DFT results

[HSE12] Na4ZnP2 (R-3m): theoretical minimum direct energy gap = 1.976 eV
[HSE06+D3] C10H8Br2F2Sb2Pt (No. 2), (100) plane strained biaxially by +2%: theoretical minimum direct energy gap = 0.957 eV, total energy per atom referenced to zero strain = 0.393 meV atom⁻¹, average in-plane stress (tensile positive) = 0.349 GPa
[HSE06+D3] MoH3F3 (No. 160): theoretical minimum direct energy gap = 4.705 eV, m_h* (harmonic average over directions) = 1.512 m₀
[DFT-HSE06] Mg2GeO4 (No. 122), (001) plane strained biaxially by +3%: theoretical minimum direct energy gap = 5.040 eV, total energy per atom referenced to zero strain = 9.471 meV atom⁻¹, average in-plane stress (tensile positive) = 4.333 GPa [measured: Mg2GeO4 (spinel, Fd-3m): optical gap = 5.1 eV (film, spectroscopic ellipsometry)]
[RS-DDH] Ca4Zr3O10 (I4/mmm), on the lattice of Sr4Zr3O10: theoretical minimum direct energy gap = 5.967 eV, median energy of optical excitations = 10.10 eV
[SCAN] ScAg2InS4 (No. 10), keeping the ScAg2BiS4 lattice: theoretical minimum direct energy gap = 0.382 eV
[DFT-HSE06] Tl2CaMn2Te4 (No. 12): theoretical minimum direct energy gap = 2.427 eV, largest on-site spin moment = 4.404 Bohr magnetons
[DFT-HSE06] H8N2ClF (F-43m): theoretical minimum direct energy gap = 7.094 eV